RbKCeTaO5 (P4/nmm) by DFT-r2SCAN -> formation enthalpy -2.92 eV/atom